1. AuVTe₄ (P2₁/c, no. 14): r2SCAN+rVV10 absolute local spin moment on V including SOC 2.15 Bohr magnetons, total spin mag. moment incl. SO coupling 2.11 μB per formula unit
2. AuAlCr₄S₈ (F4̄3m, no. 216): r²SCAN absolute local spin moment on Cr including SOC 2.74 Bohr magnetons
3. Ag₆AmF₁₂ (P1̄, no. 2): r²SCAN absolute local spin moment on Am including SOC 4.39 Bohr magnetons
4. Ca3Pu2MoN6 (C2/m): r²SCAN absolute local spin moment on Pu including SOC 3.62 Bohr magnetons, absolute local spin moment on Mo including SOC 0.87 Bohr magnetons
5. TaNi4Pt (F-43m): r²SCAN absolute local spin moment on Ni including SOC 0.29 Bohr magnetons, total spin mag. moment incl. SO coupling 0.96 μB per formula unit
6. CoPtAl₂ (Fm3̄m, no. 225): r²SCAN absolute local spin moment on Co including SOC 1.48 Bohr magnetons
7. Ba₂EuPtO₆ (Fm3̄m, no. 225): r²SCAN absolute local spin moment on Eu including SOC 5.85 Bohr magnetons, absolute local spin moment on Pt including SOC 0.26 Bohr magnetons, total spin mag. moment incl. SO coupling 5.21 μB per formula unit
8. PtAuF₆ (C2/c, no. 15): r²SCAN absolute local spin moment on Au including SOC 0.52 Bohr magnetons, total spin mag. moment incl. SO coupling 0.93 μB per formula unit
9. Cd₄MnTe₅ (I4̄, no. 82): r2SCAN+rVV10 absolute local spin moment on Mn including SOC 4.37 Bohr magnetons
10. Cs₂PuS₃ (P2₁/m, no. 11): r2SCAN+rVV10 absolute local spin moment on Pu including SOC 3.79 Bohr magnetons, total spin mag. moment incl. SO coupling 3.86 μB per formula unit
11. FePdPt2O6 (Cmmm): r2SCAN+U absolute local spin moment on Fe including SOC 3.54 Bohr magnetons
12. Tl6OsF12 (P-1): r²SCAN absolute local spin moment on Os including SOC 0.95 Bohr magnetons, total spin mag. moment incl. SO coupling 1.92 μB per formula unit
13. Rb2Sc2NpSe6 (C2/m): r2SCAN+rVV10 absolute local spin moment on Np including SOC 2.87 Bohr magnetons
14. Ta6FeRu5 (Immm): r²SCAN absolute local spin moment on Fe including SOC 2.13 Bohr magnetons
15. RbPuSn₂Br₈ (P1̄, no. 2): r2SCAN+rVV10 absolute local spin moment on Pu including SOC 4.62 Bohr magnetons, total spin mag. moment incl. SO coupling 4.86 μB per formula unit
16. Mg₆ZrSn (Amm2, no. 38): r²SCAN absolute local spin moment on Zr including SOC 0.47 Bohr magnetons
17. NiAlAtO₆ (P4₂nm, no. 102): r2SCAN+U absolute local spin moment on Ni including SOC 1.66 Bohr magnetons
18. CmPtP (P-6m2): r²SCAN magnitude of the Cm spin magnetic moment with spin-orbit coupling 6.71 Bohr magnetons, total spin mag. moment incl. SO coupling 6.98 μB per formula unit
19. VFeNiIr (Pmmm, no. 47): r²SCAN absolute local spin moment on V including SOC 1.30 Bohr magnetons, absolute local spin moment on Fe including SOC 2.80 Bohr magnetons, absolute local spin moment on Ni including SOC 0.26 Bohr magnetons, absolute local spin moment on Ir including SOC 0.28 Bohr magnetons, total spin mag. moment incl. SO coupling 1.73 μB per formula unit
20. UI₂Br₂ (C2/c, no. 15): r2SCAN+rVV10 absolute local spin moment on U including SOC 1.91 Bohr magnetons, total spin mag. moment incl. SO coupling 1.90 μB per formula unit
21. CrW₂Se₄S₂ (Pc, no. 7): r2SCAN+rVV10 absolute local spin moment on Cr including SOC 1.94 Bohr magnetons
22. Ca₂Pt₂O₇ (Fd3̄m, no. 227): r²SCAN absolute local spin moment on Pt including SOC 0.02 Bohr magnetons, total spin mag. moment incl. SO coupling 0.37 μB per formula unit
23. Tl₃PaV₂Se₆ (C2/m, no. 12): r2SCAN+rVV10 absolute local spin moment on V including SOC 2.38 Bohr magnetons
24. TiMnCo₂Ir₂Ga₂ (P4̄m2, no. 115): r²SCAN absolute local spin moment on Ti including SOC 0.31 Bohr magnetons, absolute local spin moment on Mn including SOC 3.38 Bohr magnetons, absolute local spin moment on Co including SOC 1.27 Bohr magnetons, total spin mag. moment incl. SO coupling 5.16 μB per formula unit
25. TlSrMoF₆ (P3̄1c, no. 163): r2SCAN+U absolute local spin moment on Mo including SOC 1.76 Bohr magnetons, total spin mag. moment incl. SO coupling 3.00 μB per formula unit
26. Ag₃PuI₂Cl₆ (C2/m, no. 12): r2SCAN+rVV10 absolute local spin moment on Pu including SOC 3.76 Bohr magnetons
27. Am(SO₄)₂·4H₂O (Fddd, no. 70): r2SCAN+rVV10 absolute local spin moment on Am including SOC 4.52 Bohr magnetons, total spin mag. moment incl. SO coupling 4.80 μB per formula unit
28. NpS₂ (Fm3̄m, no. 225): r²SCAN absolute local spin moment on Np including SOC 2.81 Bohr magnetons, total spin mag. moment incl. SO coupling 2.87 μB per formula unit
29. Pu₂H₂Br₃Cl (P3m1, no. 156): r2SCAN+rVV10 absolute local spin moment on Pu including SOC 4.13 Bohr magnetons
30. Mn₂WGe (I4/mmm, no. 139): r²SCAN absolute local spin moment on Mn including SOC 3.33 Bohr magnetons
31. Ba₃PuTi₂O₉ (P3̄m1, no. 164): r²SCAN absolute local spin moment on Pu including SOC 3.31 Bohr magnetons
32. FrZnCmS₃ (Cmcm, no. 63): r2SCAN+rVV10 magnitude of the Cm spin magnetic moment with spin-orbit coupling 6.49 Bohr magnetons